| Compound | Space group | System | Method | Isotropic on-site force constant of Ti [eV/Å²] |
|---|---|---|---|---|
| cubic BAs | F-43m | interstitial Ti, charge +1, 3 unpaired electrons | DFT-r2SCAN | 22.4 |